Simulation summary

Formula; Space group; System; Functional; Remark; Result
gas-phase dissociation Ru(vtms)(CO)3 → Ru(vtms)(CO)2 + CO; -; vtms: vinyltrimethylsilane; B2GP-PLYP-D3(BJ)//ωB97X-D3(BJ); not checked against measurements; bond cleavage energy at 0 K 1.39 eV
AlN; -; Se_N defect, charge 0, spin 1/2, about Cs symmetry, nucleus: Al with 4 N at 1.86 to 1.90 Å, 4.96 Å from the atom with the most spin, mean of 2 alike; PBEsol on HSE06 geometries; the isotropic part lacks core polarization; "isotropic hyperfine parameter a for ²⁷Al 47.4 MHz; ²⁷Al anisotropic hyperfine constant b (A∥ = a + 2b) 1.16 MHz"
IrAl; Pm-3m; interstitial I, under 1 bar of I2, if no compound forms; PBEsol on rescaled r2SCAN geometries; "not checked against measurements; the real crystal is probably full of vacancies, unlike this ideal one; the small cell strains the interstitial, raising its energy"; "common logarithm of the equilibrium I-to-host atom ratio in solid solution at 100 °C -181.7; common logarithm of the equilibrium I-to-host atom ratio in solid solution at 400 °C -102.8; common logarithm of the equilibrium I-to-host atom ratio in solid solution at 800 °C -66.1"
α-cristobalite SiO2(101) at a hydroxyl coverage of 4.9 nm⁻² (one OH per silanol Si); -; "reaction O-InMe2* + H2O2 → O-InMe(OMe)* + H2O (oxidant's insertion; following O-H* + InMe3 → O-InMe2* + CH4; the grafted In is bonded to one O and one OH of the surface), computational cell spanning 1.63 nm^2"; r2SCAN+rVV10; "not checked against measurements; a higher saddle may lie on the way; other bonds change too; the path ends above the lowest product, and the step's own rise may be far lower"; overall Ea (max. rise from any state to a later state, incl. desorption) 1.62 eV
the gas-phase dissociative electron attachment e⁻ + P(OEt)3 → P(OEt)2⁻ + OEt; -; -; CCSD(T)//ωB97X-D3(BJ); "not checked against measurements; a structure keeps a stray imaginary mode"; 0 K thermochemical limit for the reaction 3.41 eV
rutile SnO2; P42/mnm; Mn_Sn defect, charge -1, spin 2, about C2h symmetry, nucleus: Sn with 6 O at 2.01 to 2.09 Å, 3.16 Å from the atom with the most spin, mean of 2 alike; HSE06; the isotropic part lacks core polarization; "smallest-magnitude principal value of the ¹¹⁹Sn hyperfine tensor -45.7 MHz; intermediate-magnitude principal value of the ¹¹⁹Sn hyperfine tensor -46.5 MHz; A(¹¹⁹Sn) principal value (largest in magnitude) -50.7 MHz"
GaN; -; F_N-B_Ga complex, q = +1, S = 1/2, approximately C1 symmetry; PBEsol on HSE06 geometries; this charge is never the stable one; "combined contribution of all boron atoms to the net spin magnetisation 0.01 electrons; combined contribution of all fluorine atoms to the net spin magnetisation 0.11 electrons; combined contribution of all gallium atoms to the net spin magnetisation 0.48 electrons; combined contribution of all nitrogen atoms to the net spin magnetisation 0.41 electrons"
adsorbate-free Cu (111) facet; -; "C atom (bonded to H, 2 C and Ru; one of 2 alike) of intact adsorbed tricarbonyl(1,3-cyclohexadiene)ruthenium, coverage = 1.14/nm2"; PBEsol ΔSCF on r2SCAN+rVV10 geometries; "its lab check passed, but had no case like this; partly dissociated, with a bond stretched by over 18%; at best metastable, as a reacted form is lower"; C 1s binding energy (referenced to the Fermi level, calibrated to one measured line) 284.32 eV
H2O2-mediated cleavage of the Si-N bond of the silicon nitride cluster model Si(NHSiH3)2(OH)-NHSiH3 in water, the O-O bond of H2O2 staying intact; -; explicit solvation by 3 further H2O, 1 mol dm⁻³ etchant, by an associative mechanism; ωB97M-V/SMD//B3LYP-D4; "this method missed its lab check; ωB97M-V's Si-N barriers are far below those from measured etch rates"; "ΔE‡_elec(gas) contribution to ΔG‡ (25 °C) -31.4 kJ mol⁻¹; continuum solvation contribution to the Gibbs energy of activation at 25 °C 56.5 kJ mol⁻¹; zero-point correction to the Gibbs free energy barrier at 25 °C 11.0 kJ mol⁻¹; thermal enthalpy contribution to the Gibbs free energy of activation at 25 °C -4.2 kJ mol⁻¹; entropic contribution (−TΔS‡) to the Gibbs free energy of activation at 25 °C 63.2 kJ mol⁻¹"
WC; P-6m2; Cr interstitial migration; optB86b-vdW on r2SCAN geometries; not checked against measurements; "activation energy for migration within the (001) plane 2.64 eV; upper bound on the 3D migration barrier 3.61 eV; solution energy at the highest saddle point, relative to bulk Cr 10.18 eV"
first intermediate of Si-Si bond rupture in the silicon model cluster SiH(SiH3)2-SiH3 by OH⁻ in water; -; "no further explicit waters, etchant at 1 mol/L, associative path; at this point: adduct"; B3LYP-D4/C-PCM; -; "r(Si–Si_leaving) 2.852 Å; internuclear separation R(Si–O) of the new bond 1.750 Å; angle between the newly formed bond and the leaving-group bond 171 °"
interstitial C atom in the vicinity of the a-Al2O3/a-InGa3Zn2O8 interface; -; 0.8 Å into the amorphous InGa3Zn2O8 from interface 2, bonded to 1 Ga + 2 O at charge +2, bonded to 1 Ga + 1 In + 1 O at charge 0; HSE06; "one site in one model; one charge is only metastable; includes a wider rearrangement of the stack; this method missed its lab check; includes rebonding"; "vertical charge transition level above the VBM of amorphous InGa3Zn2O8 (charge +1 → +2) 1.29 eV; E(q = +2, geometry of q = +1) − E(q = +2, relaxed geometry) 2.82 eV; mass-weighted distortion ΔQ (+2/+1) 18.2 amu^½ Å"
gaseous ZrMe; -; name: methylzirconium; binary-encounter-Bethe (BEB) theory on G0W0 levels//ωB97X-D3(BJ); "not checked against measurements; a ground state's spin is unsure"; "electron-impact total ionization cross section (TICS) at 50 eV 11.0 Å²; electron-impact total ionization cross section (TICS) at 70 eV 10.8 Å²; electron-impact total ionization cross section (TICS) at 100 eV 9.87 Å²; electron-impact total ionization cross section (TICS) at 200 eV 7.29 Å²; electron-impact total ionization cross section (TICS) at 500 eV 4.08 Å²; electron-impact total ionization cross section (TICS) at 1000 eV 2.43 Å²"
Ga2O3 (amorphous); -; "Ga atom (neighbours O at 1.88, 1.88, 2.04 and 2.05 Å; H at 1.55 Å; nearest metal Ga at 2.89 Å; 1.55 Å from the defect) at an O vacancy holding one H (charge -1; as H on metal; the missing O was bonded to 3 Ga; nearest metals Ga at 1.5 Å, Ga at 1.8 Å, Ga at 2.2 Å, Ga at 3.3 Å and Ga at 3.4 Å)"; r2SCAN ΔSCF; "not checked against measurements; a learned potential made the glass; metals trap two of the electrons; without the cell's charged background, about 0.2 eV higher per unit of positive charge"; Ga 2p XPS binding energy shift vs. the mean over Ga atoms in the defect-free film -0.49 eV
dissociation of adsorbed H2 into 2 adsorbed H atoms on Ir(111) at an I precoverage of 5.8 nm⁻²; -; periodic surface cell of 1.03 square nanometres; r2SCAN+rVV10//rev-vdW-DF2; "the same calculation in rev-vdW-DF2 missed its lab check on clean surfaces' barriers; an adsorbed state may be short-lived; only a state on top of the layer, and a chemisorbed one may have been missed; no saddle, as the path falls straight to the products; the top lies below the separated reactants or products"; maximum energy along the proposed reaction path, relative to the adsorbed reactant -0.23 eV
amorphous Ga-Zn oxide (Ga:Zn = 2:1); -; "H atom (of a hydroxyl; nearest O at 0.990 and 1.65 Å; its O has Ga at 1.89 Å (which has 4 O), Zn at 2.09 Å (4 O), Zn at 2.45 Å (5 O)) at interstitial H (charge -1; as a hydroxyl; nearest metals Ga at 2.2 Å, Ga at 2.2 Å, Zn at 2.4 Å, Ga at 2.9 Å and Ga at 3.1 Å)"; r²SCAN; "such values missed their lab check, which had only other elements; a learned potential made the glass; metals trap two of the electrons"; "nuclear quadrupole coupling constant C_Q of ²H 0.209 MHz; η (EFG) 0.13"
coherent rutile TiO2/SnO2 multilayer with periodic (100) stacking; -; period of 7 + 1 cation planes, relaxed to zero stress, P2, referred to the parent rutile axes; PBEsol; "not checked against measurements; the rutile cell can't hold a distortion that may lower it; functionals disagree on whether it's polar; undoped rutile TiO2 comes out much too soft"; "polar displacement parallel to a averaged over titanium sites 0.000 Å; average polar displacement of Ti along b 0.000 Å; average c-axis polar displacement of titanium atoms 0.066 Å"
β-Si3N4(0001) with 6.0 NH2/nm² and 6.0 NH/nm²; -; "band of the bend of CH bonded to two C (the 9th highest in wavenumber of 9 such; one mode per cell) at the reacting site after the step N-H* + SiPh(OMe)3 → N-SiPh(OMe)2* + MeOH, slab model with a cell area of 1.5 nm²"; PBEsol; "not checked against measurements; the product may have lower forms; rough, from few k-points"; sum of the two in-plane components of the infrared intensity per cell 18 km/mol
shorted ferroelectric capacitor with P4mm PbZr0.5Ti0.5O3(001) meeting the terminal Ir plane of IrAl(001) at both interfaces; -; 17 cation planes thick, ending in PbO, ordered alloy, CsCl-type IrAl strained to fit the film, abrupt single-domain model, planes counted from the interface that the polarization points away from; r2SCAN+rVV10; "not checked against measurements; the electrode is strained by up to 5.7%"; "average Bader charge of the cations in cation plane 7 1.40 e; average Bader charge of the cations in cation plane 8 2.45 e; average Bader charge of the cations in cation plane 9 1.40 e; average Bader charge of the cations in cation plane 10 2.45 e; average Bader charge of the cations in cation plane 11 1.40 e; average Bader charge of the cations in cation plane 12 2.45 e"
protolytic elimination of HCl from W(NH2)Cl5 + NH3 to form W(NH2)2Cl4 in the gas phase; -; -; ωB97M-V//ωB97X-D3(BJ); -; "Eckart tunnelling correction κ for the highest-energy TS at 100 °C 1.7; Eckart tunnelling correction κ for the highest-energy TS at 200 °C 1.4; Eckart tunnelling correction κ for the highest-energy TS at 300 °C 1.2; Eckart tunnelling correction κ for the highest-energy TS at 400 °C 1.2"
m-ZrO2; -; Nb_Zr-Cl_O complex, charge +1, spin 1/2, on the O site with 3 Zr at a mean 2.09 Å, about C1 symmetry, nucleus: Cl with 1 Nb at 2.37 Å, 2 Zr at 2.45 to 2.62 Å and 3 O at 2.63 to 2.70 Å, part of the defect, 2.37 Å from the atom with the most spin; r2SCAN on HSE06 geometries; the sign means little, as η is near 1; CQ(³⁵Cl) -12.5 MHz
amorphous In-Ga oxide (In:Ga = 1:2); -; "O atom (bonded to 1 In and 2 Ga; 3.38 Å from the defect) at an O vacancy (charge 0; the missing O was bonded to 1 In and 2 Ga; nearest metals In at 1.6 Å, Ga at 1.7 Å, Ga at 2.4 Å, Ga at 3.2 Å and Ga at 3.7 Å)"; r²SCAN; "not checked against measurements; a learned potential made the glass; with the core hole its sign may differ"; "O 1s binding energy shift in the initial-state approximation, relative to the O mean in the pristine film 0.07 eV; initial-state O 1s core-level shift (CLS) from the same atom's binding energy in the pristine structure 0.39 eV"
Si adatom on Mo(211); -; -; transition-state theory on RPBE with r2SCAN+rVV10's prefactor; "the same calculation in r2SCAN+rVV10 missed its lab check on barriers; the prefactor is assumed, and may be tenfold off"; "site-exchange rate per path with a top-layer atom, 25 °C 2.1e-14 s⁻¹; site-exchange rate per path with a top-layer atom, 100 °C 4.2e-09 s⁻¹; site-exchange rate per path with a top-layer atom, 250 °C 0.0045 s⁻¹; site-exchange rate per path with a top-layer atom, 400 °C 10 s⁻¹"
MgZnSe2; P-4m2; B_Se defect, ordered alloy; DD-RSH-CAM; this charge state isn't settled; "minimum B–Zn interatomic distance in charge state -2 2.04 Å; B displacement from the ideal lattice site, charge state -2 0.06 Å"
gaseous InCp3; -; name: tris(cyclopentadienyl)indium; G0W0@ωB97X-D3(BJ)//ωB97X-D3(BJ); not checked against measurements; "binding energy of occupied level 14 counted down from the HOMO, degenerate levels counted once 22.2 eV; binding energy of occupied level 15 counted down from the HOMO, degenerate levels counted once 24.2 eV; binding energy of occupied level 16 counted down from the HOMO, degenerate levels counted once 26.5 eV"
transition state for diffusion of H into the Al-terminated γ-TiAl(110) surface; -; indices of the four-atom cell, the most weakly bound atom of an adsorbed layer of 10.2 H atoms/nm² (7 per cell), with the others left on the surface, between its most stable site on the surface and that up to 2.15 Å deep; rev-vdW-DF2; -; "largest H-induced displacement of a host atom (all H atoms in the cell combined) 0.25 Å; lattice distortion energy of the host per cell, induced by all H atoms together 0.35 eV"
amorphous In-Ga-O with In:Ga = 1:5; -; "In atom (bonded to 5 O and 1 H; to 5 O without the defect; 2.19 Å from the defect) at interstitial H (charge -1; as H on metal; nearest metals Ga at 1.5 Å, In at 2.2 Å, Ga at 2.7 Å, Ga at 3.1 Å and Ga at 3.2 Å)"; LAK on r2SCAN geometries; "such values missed their lab check, which had only other elements; a learned potential made the glass; usually not the lowest form at this charge"; ¹¹⁵In quadrupolar coupling constant C_Q -223 MHz
HfSe2-supported HfSSe layer (Se-Hf-S bottom to top) under the AbC AcB → AbC BaC sliding transition; -; stacking written from the bottom layer up, anion sites capitalized, lattice mismatch fully accommodated by strain; r2SCAN+rVV10; not checked against measurements; "lattice parameter 3.716 Å; biaxial strain in the HfSe2 layer -0.85 %; ε_biax of the HfSSe (Se-Hf-S from the bottom) layer 0.81 %; size of the electrostatic potential jump across an isolated HfSSe layer strained to this lattice 0.069 V; change in the vacuum-to-vacuum electric potential difference, top minus bottom -127.0 mV; switchable 2D sheet polarization (half the size of the change in dipole per area normal to the plane) 0.562 pC/m"
O_i near the SiO2/4H-SiC(11-20) interface; -; 1.0 Å deep in the amorphous SiO2 measured from interface #2, number of Si bonds 2 for charge +2 e and 2 for charge -2 e; HSE06; "one site in one model; includes a wider rearrangement of the stack; the defect moves or rebonds away from this site; its depth differs with its charge; this method missed its lab check; includes rebonding"; "optical transition level for charge +1 → +2 above EV of 4H-SiC 0.42 eV; E(q = +2, geometry of q = +1) − E(q = +2, relaxed geometry) 1.52 eV; mass-weighted distortion ΔQ (+2/+1) 8.7 amu^½ Å"
antipolar orthorhombic (Pbca) ZrO2 co-doped with 6.25 cat.% Ca and 12.5 cat.% Ta; -; unstressed, disorder represented by a single Zr26Ta4Ca2O64 quasirandom cell; LDA; not checked against measurements; relative energy (polar Pca2_1 phase = 0) -10.2 meV per formula unit
Mg adatom on Rh(111); -; -; transition-state theory on PBEsol; the same calculation in r2SCAN+rVV10 missed its lab check on barriers; single-path hopping rate in the most favourable direction at 25 °C 1e+11 s⁻¹
interstitial O atom in the vicinity of the a-HfO2/a-Al2O3 interface; -; interface 1, 1.7 Å into a-Al2O3, charge +2: bonded to 2 Al + 1 Hf, charge -2: bonded to 3 Al, EF at VBM of a-HfO2, against gas-phase O2 molecules; HSE06; "one site in one model; the defect moves or rebonds away from this site; not checked against measurements"; formation energy, charge state +2 -1.18 eV